Crystal	Space group	Method	Remark	Result
R3m MoS2(0001) on C2/m In2Si2O7(110)	-	r2SCAN+rVV10	-	separation work 0.344 J/m²; minimum distance across the interface d_min 2.85 Å; interface dipole potential -0.282 eV
Fm3̄m platinum (111)/C2/m HgCdO₂ (111̄)	-	r2SCAN+rVV10	-	minimum distance across the interface d_min 2.07 Å; interface dipole potential 1.08 eV
Si-doped Cu at 400 K	-	r²SCAN	-	free energy of solute segregation to grain boundaries -0.432 eV; most negative segregation energy -0.515 eV; volume change per solute atom 0.768 Å3
Imm2 Cu₂SnTe₃ (010)/R3m germanium telluride (112̄0) contact	-	r2SCAN+rVV10 with HSE06 band edges	this method failed a lab check: a barrier's change between two metals on one substrate	n-type SBH 0.683 eV
Pm3̄m LaZn (110)/P4̄m2 InGaSb₂ (100) [zincblende (110)] contact	-	r2SCAN+rVV10 with HSE06 band edges	this method failed a lab check: a barrier's change between two metals on one substrate	n-type SBH -0.121 eV; p-type SBH 0.234 eV
Hg₀.₄₃₇₅Zn₀.₅₆₂₅Se₀.₉₃₇₅Te₀.₀₆₂₅/MgSe₀.₇₅S₀.₂₅ on CdS₀.₉₃₇₅Se₀.₀₆₂₅(001)	-	HSE06+SOC	-	conduction band lineup (second layer measured from the first layer) 1.49 eV; valence band lineup (first layer measured from the second layer) 1.24 eV; calculated band gap E_g of the first layer 0.897 eV; calculated band gap E_g of the second layer 3.63 eV
P3̄m1 titanium ditelluride (0001)/Fm3̄m lead selenide (111) contact	-	r2SCAN+rVV10 with HSE06 band edges	this method failed a lab check: a barrier's change between two metals on one substrate	p-type SBH -0.208 eV
Pm3̄m TmTl (100)/I4̄2d copper indium sulfide (110)	-	r2SCAN+rVV10	this method failed a lab check: work of separation	separation work 2.39 J/m²
I4₁/amd tin (100)/P4₂/mnm ruthenium dioxide (100)	-	r2SCAN+rVV10	-	separation work 1.29 J/m²; minimum distance across the interface d_min 2.09 Å; contact potential difference (CPD) -1.68 eV
F4̄3m gallium phosphide (100)/P4₃2₁2 zinc diphosphide (001) heterojunction, lattice match 2	-	r2SCAN+rVV10 with HSE06 band edges	-	valence band lineup (film measured from the substrate) 0.00715 eV; conduction band lineup (film measured from the substrate) 0.0947 eV
germanium (100) covered by Y₅Si₃	-	r²SCAN	-	specific interface energy γ_i -0.557 J/m²
P3̄m1 MgAl₂C₂ (0001)/P6₃/mmc tungsten diselenide (0001) heterojunction	-	r2SCAN+rVV10 with HSE06 band edges	-	valence band lineup (film measured from the substrate) 0.985 eV; conduction band lineup (film measured from the substrate) 2.10 eV
F4̄3m aluminum phosphide (110)/Fm3̄m uranium dinitride (110) heterojunction	-	r2SCAN+rVV10 with HSE06 band edges	-	valence band lineup (film measured from the substrate) 0.766 eV; conduction band lineup (film measured from the substrate) 1.69 eV
Im3̄m niobium (100)/Pm3̄m lanthanum aluminate (100), lattice match 2	-	r2SCAN+rVV10	this method failed a lab check: work of separation	separation work 2.21 J/m²
Cmcm SnSe(010) on C2/m Ga2O3(100)	-	r2SCAN+rVV10	-	separation work 0.560 J/m²; minimum distance across the interface d_min 2.95 Å; interface dipole potential -0.685 eV
yttrium oxyiodide/bismuth selenide vdW heterojunction	-	r2SCAN+rVV10	-	binding energy per unit area 11.7 meV Å⁻²; d_interlayer 3.62 Å; interface dipole energy -0.0997 eV
Co(0001) on SnO2(101) (rutile structure)	-	r2SCAN+rVV10 with HSE06 band edges	-	n-type SBH -0.0473 eV
Pnma nickel germanide (001)/4H silicon carbide (112̄0)	-	r2SCAN+rVV10	-	minimum distance across the interface d_min 1.99 Å; interface dipole potential -0.118 eV
CdBr2 on WSe2	-	r2SCAN+rVV10 with HSE06 band edges	this method failed a lab check: barrier for holes	valence band lineup (bottom layer measured from the top layer) 2.67 eV
Fm3̄m lithium chloride (100)/Fd3̄m silicon (100) heterojunction, lattice match 2	-	r2SCAN+rVV10 with HSE06 band edges	-	valence band lineup (film measured from the substrate) -3.40 eV; conduction band lineup (film measured from the substrate) 3.38 eV
hexagonal Dy₃Pd₂Hg₃	#189	r²SCAN	-	−ΔE for reaction with Mg(s) 0.45 eV per Mg atom; first-step mass gain due to Mg uptake 1.9 %
indium oxybromide/MgAl₂Se₄ vdW heterojunction	-	HSE06 with r2SCAN's spin-orbit shift	-	calculated band gap E_g of the bottom layer 2.10 eV; calculated band gap E_g of the top layer 3.65 eV
Pm3̄n tungsten (111)/Pmn2₁ Cu₃AsS₄ (010) contact	-	r2SCAN+rVV10 with HSE06 band edges	this method failed a lab check: a barrier's change between two metals on one substrate	n-type SBH 0.454 eV; p-type SBH 0.516 eV
P-31m BaSb2O6(10-11) on Fm-3m SrO(100)	-	r2SCAN+rVV10	-	separation work 1.37 J/m²; minimum distance across the interface d_min 2.05 Å; interface dipole potential 2.24 eV
P1̄ In₄Sn₃O₁₂ (011̄)/P4₂/mnm zinc fluoride (110)	-	r2SCAN+rVV10	-	separation work 1.16 J/m²; minimum distance across the interface d_min 1.93 Å; interface dipole potential -1.00 eV
R3̄m RbTbS₂ (0001)/R3̄c alumina (0001)	-	r2SCAN+rVV10	-	separation work 0.479 J/m²; minimum distance across the interface d_min 2.51 Å; interface dipole potential -2.71 eV
GaSb0.625As0.375/Ga0.3125In0.6875As on GaSb0.625As0.375(110)	-	HSE06+SOC	-	conduction band lineup (second layer measured from the first layer) -0.573 eV; valence band lineup (first layer measured from the second layer) 0.434 eV; calculated band gap E_g of the first layer 0.607 eV; calculated band gap E_g of the second layer 0.469 eV
germanium (100) covered by strontium	-	r2SCAN with HSE06 band edges	-	n-type SBH 0.107 eV; p-type SBH 0.546 eV
Pm3̄m TiRu (100)/Pnma platinum silicide (100)	-	r2SCAN+rVV10	-	separation work 4.44 J/m²; minimum distance across the interface d_min 2.33 Å; contact potential difference (CPD) -1.23 eV
P-31m SrSb2O6(11-20) on P42/mnm MgF2(101)	-	r2SCAN+rVV10 with HSE06 band edges	-	valence band lineup (film measured from the substrate) 1.04 eV; conduction band lineup (film measured from the substrate) -3.74 eV
Ti3Al on amorphous Al2O3	-	r2SCAN with HSE06 band edges	a learned potential made the glass; doubtful	p-type SBH 4.60 eV
Fm3̄m potassium fluoride (100)/Fd3̄m carbon (100) heterojunction, lattice match 3	-	r2SCAN+rVV10 with HSE06 band edges	-	valence band lineup (film measured from the substrate) -1.68 eV; conduction band lineup (film measured from the substrate) 1.42 eV